| Crystal | Space group | System | Theory | Theoretical band gap [eV] |
|---|---|---|---|---|
| trigonal InY₃Mg₂ | P3̄m1 | - | HSE | 0.0 |
| Sc2Se2Te | Immm | (100) surface, 7.8 Å film | HSEsol | 1.6 |